DFT results

Calculations on YPd2Si2 (space group I4/mmm) with PBEsol yield a C33 of 235.5 GPa, a C44 of 72.25 GPa, a Poisson's ratio ν_H in the Hill approximation of 0.322, a longitudinal sound velocity v_l (polycrystalline) of 5.582 km/s, a transverse acoustic velocity v_T in polycrystalline form of 2.858 km/s and a θ_D from the mean sound velocity of 373.3 K.
With PBEsol, we obtain for In5As4Sb (space group R3m) (+1.5% uniaxial strain along [11-20], other dimensions held) (remark: without LO-TO splitting) an ω_max(Γ) of 212 cm⁻¹.
With rMS-RPBEl, we obtain for RbAgC2 (space group P4/mmm) (on the lattice of KAgC2) a calculated E_g of 2.79 eV.
With PBEsol, we obtain for BeHgSn2As4 (space group I-4) an atomic volume of 24.8 Å³ per atom.
Calculations on Ni3Al2Sn (space group P-3m1) with MACE-MPA-0 (machine-learned potential) yield a C44 of 31.43 GPa, a Poisson's ratio ν_H in the Hill approximation of 0.398, a longitudinal sound velocity v_l (polycrystalline) of 5.084 km/s, a transverse acoustic velocity v_T in polycrystalline form of 2.092 km/s and a θ_D from the mean sound velocity of 297.6 K.
With r2SCAN, we obtain for HfScAu8Zn2 (space group P-1) a near-Fermi-level density of states (DOS, window half-width ≈ 0.4 eV) of 0.327 states/eV per atom.
With PBEsol, we obtain for ScSnIO6 (space group P312) a K_0 of 90 GPa.
Calculations on kesterite-type MgCu2SnSe4 (+3% shear strain between [110] and [001]) with HSE06 yield a calculated E_g of 0.92 eV.